crystal & space group & system & functional & computed band gap [eV] \\
\hline
Ga$_{2}$Mg$_{3}$Rh & Immm & uniaxially strained by +2% along [100] & mTASK & 0.00 \\
AuC$_{2}$SnTi$_{4}$ & P-6m2 & - & HSE06 & 0.00 \\
Ga$_{4}$InRhY & P4/mmm & - & HSE03+SOC & 0.00 \\
MoPd$_{2}$ & Immm & constrained to the TiPd$_{2}$ lattice & HISS & 0.00 \\